First-principles data

## interstitial H near the interface of GeO2 on Ge(110), 5.6 Å into the amorphous GeO2 from interface 2, bonded to 1 O at charge +1, bonded to 1 O at charge -1
HSE06 results
remark: one site in one model; its rebonding leaves an atom further out short of a bond; the H stays a proton, with its electrons on the stack's own atoms; this method missed its lab check
isotropic Ge-73 hyperfine coupling of the atom with the most spin (charge state 0): -205.2 MHz